r²SCAN with HSE06 band edges run on ordered Hf0.5Zr0.5O2 [#4], Ta substitutional on Zr (Ta_Zr), ordered alloy, at the chemical-potential limit that minimizes the defect formation energy, μ_Ta = -0.09 eV and μ_Zr = -2.66 eV referenced to the elements (remark: not checked against measurements) finished: formation energy with Fermi level at valence band top (charge +1) = -3.87 eV, formation energy with Fermi level at valence band top (charge 0) = 0.75 eV, formation energy with Fermi level at valence band top (charge -1) = 5.68 eV, formation energy with Fermi level in mid gap = -1.01 eV
r²SCAN with HSE06 band edges run on A-lanthanum(III) oxide, Pt interstitial (Pt_i), growth conditions chosen to minimise the dopant's formation energy, Pt chemical potential 0 eV referenced to the element (remark: a lower state may be missing; not checked against measurements) finished: formation energy with Fermi level at valence band top (charge +3) = -2.36 eV, formation energy with Fermi level at valence band top (charge +2) = -0.85 eV, formation energy with Fermi level at valence band top (charge +1) = 2.07 eV, formation energy with Fermi level at valence band top (charge 0) = 3.89 eV
HSE06 hybrid DFT run on α-calcium difluoride, C interstitial (C_i), using elemental reference phases for the atomic chemical potentials (remark: a lower state may be missing; not checked against measurements) finished: formation energy with Fermi level at valence band top (charge -2) = 22.14 eV, formation energy with Fermi level at valence band top (charge -3) = 30.97 eV
r²SCAN+rVV10 with HSE06 band edges run on hexagonal molybdenum(IV) telluride, O substitutional on Te (O_Te), best-case growth conditions for incorporation, μ_O = -3.14 eV and μ_Te = -0.35 eV with the elemental standard states as zero (remark: the defect may not keep this charge in a larger cell; not checked against measurements) finished: formation energy with Fermi level at valence band top (charge -1) = 2.53 eV
r²SCAN with HSE06 band edges run on alpha-quartz SiO2 [P3221], interstitial Al, in the growth that favours it most, with chemical potentials relative to the elements of -1.5 eV for Al (remark: a lower state may be missing; an unsure finite-size correction; not checked against measurements) finished: formation energy with Fermi level at valence band top (charge +3) = -6.70 eV, formation energy with Fermi level at valence band top (charge +2) = -2.96 eV, formation energy with Fermi level at valence band top (charge -3) = 28.11 eV
r²SCAN+rVV10 with HSE06 band edges run on 2H-MoSe2 [P63/mmc], Ge on Se's site, in the growth that favours it most, with chemical potentials relative to the elements of 0 eV for Ge and -0.86 eV for Se (remark: not checked against measurements) finished: formation energy with Fermi level at valence band top (charge -1) = 2.51 eV, formation energy with Fermi level at valence band top (charge -2) = 3.57 eV, formation energy with Fermi level in mid gap = 1.81 eV
HSE06 hybrid DFT run on rutile magnesium difluoride, As substitutional on Mg (As_Mg), using elemental reference phases for the atomic chemical potentials (remark: not checked against measurements) finished: formation energy with Fermi level at valence band top (charge -3) = 33.00 eV
r²SCAN with HSE06 band edges run on ferroelectric lithium metatantalate, N substitutional on O (N_O), best-case growth conditions for incorporation, μ_N = -1.03 eV and μ_O = -3.8 eV with the elemental standard states as zero (remark: an unsure finite-size correction; not checked against measurements) finished: formation energy with Fermi level at valence band top (charge +5) = -7.28 eV